- Ba2SrSc (space group #216): GGA-PBEsol lowest optical phonon at the zone centre (negative if imaginary) 75.76 cm⁻¹, electron-phonon coupling constant λ 0.406, electrons' mean free path at 300 K 3.215 nm
- Na2SrGeI6 (space group #146): r2SCAN meta-GGA lowest optical phonon at the zone centre (negative if imaginary) 37.22 cm⁻¹, mean electronic relative permittivity 4.138, long-wavelength refractive index (mean over directions) 2.034, birefringence (extraordinary less ordinary index) 0.019
- BaSnWO6 (space group #149), constrained to the SrSnWO6 lattice: r2SCAN meta-GGA lowest optical phonon at the zone centre (negative if imaginary) 66.93 cm⁻¹, mean electronic relative permittivity 3.934, long-wavelength refractive index (mean over directions) 1.983, birefringence (extraordinary less ordinary index) -0.224
- Li2PtO3 (space group #12), P = 5 GPa: r2SCAN meta-GGA lowest optical phonon at the zone centre (negative if imaginary) 160.9 cm⁻¹, mean electronic relative permittivity 5.066, long-wavelength refractive index (mean over directions) 2.251
- inverse perovskite Sr3PbO, (110) in-plane biaxial strain of -1%: GGA-PBEsol lowest optical phonon at the zone centre (negative if imaginary) 68.44 cm⁻¹
- ScNbO4 (space group #36), (001) in-plane biaxial strain of +2.4%: HSE06 hybrid DFT lowest optical phonon at the zone centre (negative if imaginary) 12.02 cm⁻¹
- TiPd3Zn2 (space group #123): MACE-MPA-0 (machine-learned potential) lowest optical phonon at the zone centre (negative if imaginary) 69.90 cm⁻¹
- NaLa2TaO6 (space group #14), (010) in-plane biaxial strain of -2.4%: GGA-PBEsol lowest optical phonon at the zone centre (negative if imaginary) 63.80 cm⁻¹, mean electronic relative permittivity 4.606, long-wavelength refractive index (mean over directions) 2.146
- Sr4O3F2 (space group #12): GGA-PBEsol lowest optical phonon at the zone centre (negative if imaginary) 81.01 cm⁻¹, mean electronic relative permittivity 3.013, mean lattice thermal conductivity at 300 K 4.015 W/(m K), mean lattice thermal conductivity at 300 K with a single isotope of each element 4.021 W/(m K), long-wavelength refractive index (mean over directions) 1.736
- SrGe2 (space group #166): optPBE-vdW lowest optical phonon at the zone centre (negative if imaginary) 98.30 cm⁻¹
- LaCu2Au (space group #123): r2SCAN meta-GGA lowest optical phonon at the zone centre (negative if imaginary) -93.06 cm⁻¹
- Au2CdHfSe2Te2 (space group #42): GGA-PBEsol lowest optical phonon at the zone centre (negative if imaginary) -28.01 cm⁻¹
- AgPN2 (space group #122): r2SCAN meta-GGA lowest optical phonon at the zone centre (negative if imaginary) 98.48 cm⁻¹
- CdHg2Te3 (space group P3m1): GGA-PBEsol lowest optical phonon at the zone centre (negative if imaginary) 20.03 cm⁻¹, mean lattice thermal conductivity at 300 K 1.863 W/(m K), lattice thermal conductivity across the c axis at 300 K 1.896 W/(m K), lattice thermal conductivity along the c axis at 300 K 1.798 W/(m K), mean lattice thermal conductivity at 300 K with a single isotope of each element 1.872 W/(m K)
- LiCd2GaS4 (space group #121), (001) in-plane biaxial strain of +1.5%: HSE06 hybrid DFT lowest optical phonon at the zone centre (negative if imaginary) 68.74 cm⁻¹
- HfTaCu (space group #129): HSE06 hybrid DFT lowest optical phonon at the zone centre (negative if imaginary) 70.77 cm⁻¹
- ScBiS2 (space group C2/c), -0.8% uniaxial strain along [010]: GGA-PBEsol lowest optical phonon at the zone centre (negative if imaginary) 35.89 cm⁻¹
- CsAuPbTe2 (space group #67), constrained to the CsAuCdTe2 lattice: GGA-PBEsol lowest optical phonon at the zone centre (negative if imaginary) -39.10 cm⁻¹
- HfNbCSb (space group #186): HSE06 hybrid DFT lowest optical phonon at the zone centre (negative if imaginary) 76.60 cm⁻¹
- Ti4N3 (space group Cmmm), -1.5% uniaxial strain along [010]: MACE-MPA-0 (machine-learned potential) lowest optical phonon at the zone centre (negative if imaginary) 187.1 cm⁻¹
- CdCo3O4 (space group P-4m2): r2SCAN meta-GGA (remark: not the ground state) lowest optical phonon at the zone centre (negative if imaginary) 64.26 cm⁻¹
- Pb2CGe (space group #42): SevenNet-0 (machine-learned potential) lowest optical phonon at the zone centre (negative if imaginary) 34.81 cm⁻¹
- Sc4Au3Al (space group #166), P = 3 GPa: GGA-PBEsol lowest optical phonon at the zone centre (negative if imaginary) 37.88 cm⁻¹
- CaO2 (space group C2/c), +3% uniaxial strain along [010]: GGA-PBEsol lowest optical phonon at the zone centre (negative if imaginary) 167.3 cm⁻¹, mean electronic relative permittivity 3.476, long-wavelength refractive index (mean over directions) 1.864; vs measured: unstrained CaO2 (tetragonal, I4/mmm): refractive index = 1.895 (at 589 nm)